Formula, Space group, Case, Functional, Remark, Energy required to interchange two atoms on nearby lattice sites [eV]
calcium arsenide CaAs, P-62m, "As–Ca antisite pair, charge: 0", r²SCAN+rVV10, "ends as another defect, in which an exchanged atom lies far from the site that it was given", 6.40